DFT results

With PET-OMAD-S (machine-learned potential), we obtain for AlAuCuInTe4 [No. 82] a cell volume per atom of 29.7 A^3/atom.

With rVV10, we obtain for C8H8I4 [P21/c] (+1% uniaxial strain along [010]) a direction-averaged hole mass mh (harmonic mean) of 1.284 m0, a total energy per atom referenced to zero strain of 0.065 meV atom⁻¹ and a longitudinal stress in uniaxial tension (+) or compression (−) of 0.139 GPa.

With r2SCAN meta-GGA, we obtain for Ag2GeO4Pb [No. 187] a CBM effective mass of 0.54 m0.

Calculations on Au2CuSn [No. 225] with WC yield a cell volume per atom of 17.3 A^3/atom.